Calculated properties

According to HSE06 on r2SCAN geometries, an O atom (bonded to 1 Ga and 2 Zn; 3.55 Å from the defect) at interstitial H (charge +1; as a hydroxyl; nearest metals Ga at 2.3 Å, Zn at 2.6 Å, Zn at 2.9 Å, Zn at 3.6 Å and Zn at 3.6 Å) in reduced-density amorphous InGaZnO₄ (ρ = 5.53 g cm⁻³) (remark: such values missed their lab check; a learned potential made the glass; includes a lasting rearrangement of the glass) has an electric quadrupole coupling constant C_Q of the O-17 nucleus of 5.48 MHz.